First-principles data

When K<sub>5</sub>Ca<sub>2</sub>Bi<sub>3</sub> (space group I4/mmm) is calculated with PBE (remark: doubtful), the G<sub>H</sub> is 9.93 GPa, the aggregate Young's modulus Y (VRH) is 24.58 GPa, the C11 is 29.86 GPa, the C12 is 10.33 GPa, the C13 is 9.14 GPa and the C33 is 24.31 GPa.

When the (11-20) NbWMo surface (space group P3m1) (6.7-Å-thick slab) is calculated with r2SCAN, the computed E<sub>gap</sub> is 0.00 eV.